carbon (space group Fd-3m, cubic), substitutional Ti atom, charge +1, spin 1/2, about C1 symmetry, nucleus: C with 4 C at 1.53 to 1.55 Å, 3.63 Å from the atom with the most spin; r²SCAN on HSE06 geometries (remark: in a test radical the isotropic part was over 25% off the all-electron value); ¹³C isotropic hyperfine parameter a_iso 4.55 MHz; dipolar ¹³C hyperfine coupling constant T (A∥ = a_iso + 2T) 1.97 MHz
4H-SiC (space group P63mc), Sc on Si's site next to Si on C's site, 4H polytype, charge 0, spin 1/2, on the quasi-cubic site of C and the quasi-cubic site of Si, about C3v symmetry, nucleus: C with 4 Si at 1.86 to 1.89 Å, 3.18 Å from the atom with the most spin, mean of 6 alike; r²SCAN on HSE06 geometries (remark: in a test radical the isotropic part was over 25% off the all-electron value); ¹³C isotropic hyperfine parameter a_iso -1.48 MHz; dipolar ¹³C hyperfine coupling constant T (A∥ = a_iso + 2T) -0.20 MHz